Computed values

At the PET-OMAD-S (machine-learned potential) level, MgSn2HgSe4 [P2/m] shows an incompressibility of 58 GPa. At the HSE06 level, NiAgIn4 [#123] shows an incompressibility of 67 GPa. At the PET-OMAD-S (machine-learned potential) level, HfTi2N [#65] shows an incompressibility of 133 GPa. According to SevenNet-l3i5 (machine-learned potential), Mg2Hg2Se3Te [#156] has an incompressibility of 39 GPa. At the PET-OMat-S (machine-learned potential) level, Ti2RhN [R-3m] shows an incompressibility of 204 GPa. According to PBEsol, Cd4MgZnSe5Te [#8] has an incompressibility of 50 GPa. According to SevenNet-0 (machine-learned potential), SrPtNi [Imma] has an incompressibility of 98 GPa. At the PBEsol level, Co2FeSn3 [#65] (remark: not the ground state) shows an incompressibility of 139 GPa. According to rVV10, V2TiS5Te [#156] has an incompressibility of 46 GPa. At the PET-OMAD-S (machine-learned potential) level, W2VB4 [#71] shows an incompressibility of 296 GPa. According to PBEsol, TaWMo2P4 [#38] has an incompressibility of 237 GPa. At the PBEsol level, Ca3Ga2As4 [#15] shows an incompressibility of 51 GPa. At the PBEsol level, EuGe2-type calcium disilicide shows an incompressibility of 63 GPa. At the EAM (force field) level, Ta5Mo [#164] shows an incompressibility of 203 GPa. According to MACE-MPA-0 (machine-learned potential), CsRbThSrS4 [#10] has an incompressibility of 36 GPa. At the MACE-MPA-0 (machine-learned potential) level, WMo3C4 [Pmm2] shows an incompressibility of 392 GPa.